## rhombohedral BaSrO$_{2}$ (barium strontium oxide) (R$\bar{3}$m, rhombohedral), atomic ordering with P2/m symmetry
DFT (LDA) results
energy per atom referenced to the R$\bar{3}$m atomic arrangement: 0.000 meV per atom

## Ag2ClBr (Imma)
DFT (LDA) results
remark: doubtful: it includes the strain energy of another functional's geometry
energy per atom referenced to the R$\bar{3}$m atomic arrangement: 1.934 meV per atom

## tetragonal NaSnS$_{2}$ (sodium tin sulfide) (P4/mmm, tetragonal)
DFT-PBE results
remark: doubtful: it includes the strain energy of another functional's geometry
energy per atom referenced to the R$\bar{3}$m atomic arrangement: 68.39 meV per atom

## tetragonal PbCdTe$_{2}$ (lead cadmium telluride) (P4/mmm, tetragonal)
MS2 results
remark: doubtful: it includes the strain energy of another functional's geometry
energy per atom referenced to the R$\bar{3}$m atomic arrangement: 29.47 meV per atom

## tetragonal TaWC$_{2}$ (tantalum tungsten carbide) (P4/mmm, tetragonal)
PET-OMAD-S (machine-learned potential) results
energy per atom referenced to the R$\bar{3}$m atomic arrangement: 21.35 meV per atom

## Zr2CN (Imma)
PET-OMAD-S (machine-learned potential) results
energy per atom referenced to the R$\bar{3}$m atomic arrangement: 2.030 meV per atom

## orthorhombic intermetallic NiFe (Imma, orthorhombic)
EAM (force field) results
energy per atom referenced to the R$\bar{3}$m atomic arrangement: -78.16 meV per atom

## orthorhombic TaNbC$_{2}$ (tantalum niobium carbide) (Imma, orthorhombic)
DFT-PBEsol results
energy per atom referenced to the R$\bar{3}$m atomic arrangement: 0.532 meV per atom

## orthorhombic intermetallic CaMg (Imma, orthorhombic)
MS2 results
remark: doubtful: it includes the strain energy of another functional's geometry
energy per atom referenced to the R$\bar{3}$m atomic arrangement: -31.58 meV per atom

## PbSnS2 (Imma)
DFT-PBE results
remark: doubtful: it includes the strain energy of another functional's geometry
energy per atom referenced to the R$\bar{3}$m atomic arrangement: 0.135 meV per atom

## α-NaFeO2-type KBiS$_{2}$, P2/m ordering, 50% unlike pairs
PBE+D4 results
remark: doubtful: it includes the strain energy of another functional's geometry
energy per atom referenced to the R$\bar{3}$m atomic arrangement: -0.003 meV per atom

## NaBiSe2 (Imma)
DFT (r2SCAN) results
remark: doubtful: it includes the strain energy of another functional's geometry
energy per atom referenced to the R$\bar{3}$m atomic arrangement: 63.65 meV per atom

## orthorhombic intermetallic PdAu (Imma, orthorhombic)
DFT (r2SCAN) results
energy per atom referenced to the R$\bar{3}$m atomic arrangement: -9.722 meV per atom

## Sn2SSe (Fd-3m)
DFT-PBE results
energy per atom referenced to the R$\bar{3}$m atomic arrangement: -0.008 meV per atom

## cubic intermetallic CoPd (Fd$\bar{3}$m, cubic)
DFT-PBEsol results
remark: doubtful: it includes the strain energy of another functional's geometry
energy per atom referenced to the R$\bar{3}$m atomic arrangement: 4.227 meV per atom

## tetragonal intermetallic MgAl (P4/mmm, tetragonal)
EAM (force field) results
energy per atom referenced to the R$\bar{3}$m atomic arrangement: 0.010 meV per atom